Computed values

| Compound | System | Method | Result |
|---|---|---|---|
| free pair of neutral vanadium and iron atoms | lowest electronic state identified | scalar-relativistic r²SCAN | energy gap between the two lowest electronic configurations found at 0.2 Å 0.75 eV; energy gap between the two lowest electronic configurations found at 0.4 Å 0.04 eV; energy gap between the two lowest electronic configurations found at 0.45 Å 0.32 eV; energy gap between the two lowest electronic configurations found at 0.5 Å 0.81 eV; energy gap between the two lowest electronic configurations found at 0.6 Å 0.96 eV; energy gap between the two lowest electronic configurations found at 0.7 Å 0.54 eV |
| free pair of neutral oxygen and gold atoms | lowest electronic state identified | scalar-relativistic r²SCAN | energy gap between the two lowest electronic configurations found at 0.4 Å 0.84 eV; energy gap between the two lowest electronic configurations found at 0.45 Å 0.32 eV; energy gap between the two lowest electronic configurations found at 0.5 Å 0.95 eV |
| free pair of neutral neon and strontium atoms | lowest electronic state identified | scalar-relativistic r²SCAN | energy gap between the two lowest electronic configurations found at 0.6 Å 0.74 eV; energy gap between the two lowest electronic configurations found at 0.7 Å 0.04 eV; energy gap between the two lowest electronic configurations found at 0.8 Å 0.23 eV; energy gap between the two lowest electronic configurations found at 0.9 Å 0.01 eV; energy gap between the two lowest electronic configurations found at 1 Å 0.57 eV; energy gap between the two lowest electronic configurations found at 1.1 Å 0.82 eV |
| free pair of neutral palladium and tin atoms | lowest electronic state identified | scalar-relativistic r²SCAN | energy gap between the two lowest electronic configurations found at 0.4 Å 0.21 eV; energy gap between the two lowest electronic configurations found at 0.45 Å 0.03 eV; energy gap between the two lowest electronic configurations found at 0.5 Å 0.10 eV; energy gap between the two lowest electronic configurations found at 0.6 Å 0.57 eV; energy gap between the two lowest electronic configurations found at 0.7 Å 0.91 eV; energy gap between the two lowest electronic configurations found at 0.9 Å 0.49 eV |
| free pair of neutral hafnium and tantalum atoms | lowest electronic state identified | scalar-relativistic r²SCAN | energy gap between the two lowest electronic configurations found at 1.4 Å 0.93 eV; energy gap between the two lowest electronic configurations found at 1.5 Å 0.70 eV; energy gap between the two lowest electronic configurations found at 1.8 Å 0.45 eV; energy gap between the two lowest electronic configurations found at 2 Å 0.02 eV; energy gap between the two lowest electronic configurations found at 2.2 Å 0.13 eV |
| an isolated pair of neutral Ge and Au atoms | lowest electronic state found | scalar-relativistic r²SCAN | energy gap between the two lowest electronic configurations found at 0.35 Å 0.52 eV; energy gap between the two lowest electronic configurations found at 0.4 Å 0.77 eV; energy gap between the two lowest electronic configurations found at 1 Å 0.65 eV; energy gap between the two lowest electronic configurations found at 1.1 Å 0.77 eV; energy gap between the two lowest electronic configurations found at 1.2 Å 0.12 eV; energy gap between the two lowest electronic configurations found at 1.3 Å 0.63 eV |
| an isolated pair of neutral Zn and Y atoms | lowest electronic state found | scalar-relativistic r²SCAN | energy gap between the two lowest electronic configurations found at 0.25 Å 0.39 eV; energy gap between the two lowest electronic configurations found at 0.3 Å 0.08 eV; energy gap between the two lowest electronic configurations found at 0.4 Å 0.20 eV; energy gap between the two lowest electronic configurations found at 0.45 Å 0.49 eV; energy gap between the two lowest electronic configurations found at 0.5 Å 0.40 eV; energy gap between the two lowest electronic configurations found at 0.6 Å 0.16 eV |
| free pair of neutral tantalum and osmium atoms | lowest electronic state identified | scalar-relativistic r²SCAN | energy gap between the two lowest electronic configurations found at 2 Å 0.82 eV |
| free pair of neutral chlorine and arsenic atoms | lowest electronic state identified | scalar-relativistic r²SCAN | energy gap between the two lowest electronic configurations found at 0.3 Å 0.45 eV; energy gap between the two lowest electronic configurations found at 0.35 Å 0.44 eV; energy gap between the two lowest electronic configurations found at 0.4 Å 0.03 eV; energy gap between the two lowest electronic configurations found at 0.45 Å 0.55 eV; energy gap between the two lowest electronic configurations found at 0.5 Å 0.65 eV; energy gap between the two lowest electronic configurations found at 0.6 Å 0.74 eV |
| free pair of neutral bromine and rhodium atoms | lowest electronic state identified | scalar-relativistic r²SCAN | energy gap between the two lowest electronic configurations found at 0.3 Å 0.91 eV; energy gap between the two lowest electronic configurations found at 1 Å 0.17 eV; energy gap between the two lowest electronic configurations found at 1.1 Å 0.14 eV; energy gap between the two lowest electronic configurations found at 1.2 Å 0.51 eV; energy gap between the two lowest electronic configurations found at 1.3 Å 0.89 eV; energy gap between the two lowest electronic configurations found at 1.5 Å 0.97 eV |
| free pair of neutral aluminum and silicon atoms | lowest electronic state identified | scalar-relativistic r²SCAN | energy gap between the two lowest electronic configurations found at 0.45 Å 0.23 eV; energy gap between the two lowest electronic configurations found at 0.9 Å 0.97 eV; energy gap between the two lowest electronic configurations found at 1 Å 0.82 eV; energy gap between the two lowest electronic configurations found at 1.1 Å 0.60 eV; energy gap between the two lowest electronic configurations found at 1.2 Å 0.30 eV; energy gap between the two lowest electronic configurations found at 1.3 Å 0.08 eV |
| free pair of neutral aluminum and silver atoms | lowest electronic state identified | scalar-relativistic r²SCAN | energy gap between the two lowest electronic configurations found at 1 Å 0.02 eV; energy gap between the two lowest electronic configurations found at 1.1 Å 0.38 eV; energy gap between the two lowest electronic configurations found at 1.2 Å 0.57 eV; energy gap between the two lowest electronic configurations found at 1.3 Å 0.27 eV; energy gap between the two lowest electronic configurations found at 1.4 Å 0.04 eV; energy gap between the two lowest electronic configurations found at 1.5 Å 0.14 eV |